According to RPBE//r2SCAN+rVV10, the reaction Hf(NMe2)* + F* + Ga(NMe2)3(g) → Hf(NMe2)2* + GaF(NMe2)2(g) at a top Hf atom (originally bonded to 6 F) on HfF4(100) surface (1.52 nm² supercell) (remark: not checked against measurements; a state may be metastable) has a ΔE_uptake of the ligand of 0.86 eV.
According to rev-vdW-DF2//r2SCAN+rVV10, the reaction Hf(dmae)* + Hdmae(g) → Hf(dmae)2* + H* (on O) (dmae = 2-dimethylaminoethoxide) at a top Hf atom (originally bonded to 6 O) on clean m-HfO2(-111) (1.31 nm² supercell) (remark: not checked against measurements; a state may be metastable; crowded by its periodic images) has a ΔE_uptake of the ligand of -1.76 eV.
According to HSE06-D3(BJ)//r2SCAN+rVV10, the reaction Al* + TMEDA(g) → Al(TMEDA)* (TMEDA = tetramethylethylenediamine) at a top Al atom (originally bonded to 5 F) on five-coordinate site of α-AlF3(01-12) (1.92 nm² supercell) (remark: not checked against measurements) has a ΔE_uptake of the ligand of -2.55 eV.
At the RPBE//r2SCAN+rVV10 level, the reaction Al(acac)2* + F* + Hacac(g) → Al(acac)3* + HF(g) at a top Al atom (originally bonded to 3 O and 3 F) on fluorinated α-Al2O3(0001) with 15.3×10¹⁴ F/cm² (1.37 nm² supercell) (remark: not checked against measurements; a state may be metastable) shows a ΔE_uptake of the ligand of 1.09 eV.
At the RPBE//r2SCAN+rVV10 level, the reaction Zr(CF3COO)* + CF3COOH(g) → Zr(CF3COO)2* + H* (on O) at a top Zr atom (originally bonded to 6 O) on bare monoclinic ZrO2(-111) (1.33 nm² cell) (remark: not checked against measurements; a state may be metastable) shows a ΔE_uptake of the ligand of -0.53 eV.
At the rev-vdW-DF2//r2SCAN+rVV10 level, the reaction Ni* + Cl* + Hacac(g) → Ni(acac)* + HCl(g) at the added Ni atom (originally bonded to 4 Cl) on NiCl2(10-14) surface with one added formula unit of NiCl2 (1.44 nm² supercell) (remark: not checked against measurements) shows a ΔE_uptake of the ligand of -0.57 eV.
At the ωB97M-V//r2SCAN+rVV10 level, the reaction Al(CH3)2* + F* + Al(CH3)3(g) → Al(CH3)3* + AlF(CH3)2(g) at a top Al atom (originally bonded to 4 F and 2 O) on AlOF in amorphous form (rebuilt surface structure, A_cell = 1.39 nm²) (remark: not checked against measurements; a state may be metastable; one site of one small amorphous model) shows a ΔE_uptake of the ligand of 1.77 eV.
According to HSE06-D3(BJ)//r2SCAN+rVV10, the reaction Ga(Me2amd)* + F* + H(Me2amd)(g) → Ga(Me2amd)2* + HF(g) (Me2amd = N,N'-dimethylacetamidinate) at a top Ga atom (originally bonded to 5 F) on fivefold site of GaF3(01-12) (2.01 nm² supercell) (remark: not checked against measurements; a state may be metastable) has a ΔE_uptake of the ligand of 0.87 eV.
At the HSE06-D3(BJ)//r2SCAN+rVV10 level, the reaction Hf* + F* + SiI4(g) → HfI* + SiFI3(g) at a top Hf atom (originally bonded to 6 F) on HfF4(100) surface (1.52 nm² supercell) (remark: not checked against measurements) shows a ΔE_uptake of the ligand of -0.15 eV.
At the RPBE//r2SCAN+rVV10 level, the reaction ZnCl2* + NMe3(g) → ZnCl2(NMe3)* at a top Zn atom (originally bonded to 3 O) on clean w-ZnO(10-10) (1.34 nm² supercell) (remark: not checked against measurements; a state may be metastable) shows a ΔE_uptake of the ligand of -0.47 eV.